α-cristobalite SiO2(101) with 4.9 single silanols per nm², band of the rock of CH3 bonded to Si (the higher in wavenumber of 2 such; 2 modes per cell) at the reacting site after the step O-H* + SiMe2(NMe2)2 → O-SiMe2(NMe2)* + HNMe2, 1.6 nm² cell | PBEsol (remark: not checked against measurements; the product may have lower forms) | IR intensity per cell with the field normal to the surface: 27 km/mol